{"compound": "gamma-CoV₂O₆", "method": "r2SCAN+U", "MFP above which phonons contribute half of κL at 300 K from the Boltzmann transport equation with r²SCAN+U [nm]": 26.0, "Γ_4ph/Γ_total of heat-carrying phonons at 300 K (r2SCAN+U, BTE) [%]": 7.1}